First-principles data

formula, space group, theory, remark, formation energy [eV/atom]
HfRh3Ti2, P4/mmm, LDA, doubtful: it includes the strain energy of another functional's geometry, -0.77
AgCuZnSiTe3Se, P1, r²SCAN, -, -0.26
AlBaGaPd, R3m, LDA, doubtful: it includes the strain energy of another functional's geometry, -0.54
Ag2Cu3Pt, P-3m1, r²SCAN+rVV10, -, 0.04
C2NbTa3, Pm, HSE06, doubtful: it includes the strain energy of another functional's geometry, -0.76
La3CoSb, Pm-3m, PBEsol, -, -0.53
Cd5Se4Te, R3m, r²SCAN, -, -0.71
SnTa5, Cmmm, PET-OMAD-S (machine-learned potential), -, -0.04
Br2F4GeRb2, I4/mmm, HSE06, -, -2.33
CdMg5O6, P-6m2, PBEsol, -, -2.41
MgRh5, R32, mBEEF, -, -0.15
B2O3PbS3Zr, P1, PBEsol, -, -1.63
Cd3Ga2, P-3m1, PET-OMat-S (machine-learned potential), -, 0.07
Al4As3P, R3m, PET-OMAD-S (machine-learned potential), -, -0.46
N2O3Sc4, C2/m, r²SCAN, -, -2.92
AlGeW4, I422, r²SCAN+SOC, -, 0.22
Al3Si2, R-3m, SevenNet-0 (machine-learned potential), -, 0.18
Pt6SnTa, P4/mmm, r²SCAN, -, -0.55
InTi3, Pmmn, vdW-DF, doubtful: it includes the strain energy of another functional's geometry, -0.06
B4W, P6_3/mmc, SevenNet-l3i5 (machine-learned potential), -, -0.13
Be3Mg3Se4Te2, P3m1, PET-MAD-S 1.6 (machine-learned potential), -, -0.94
AlCo2Ga, P4/mmm, RPA@r²SCAN, -, -0.38
BaF2MgS, P4mm, PET-MAD-S 1.6 (machine-learned potential), -, -3.20
AgLi3, Cmmm, PET-OMAD-S (machine-learned potential), -, -0.10
VPd2Cu, P4/mmm, PBEsol, -, -0.20
CaF6HgZn, Imm2, r²SCAN, -, -2.74
Al2GeN4Zn, I-42m, r²SCAN+SOC, -, -0.97
Al2TiW2, P4/mbm, r²SCAN, -, -0.09
RuIr, P4/mmm, SCAN, -, -0.08
Mn8B3C, P422, OFR2, -, -0.27
GeO8Y4, C2/m, r²SCAN+rVV10, -, -3.34
As4B3Sb, P-4m2, PET-MAD-S 1.6 (machine-learned potential), -, 0.13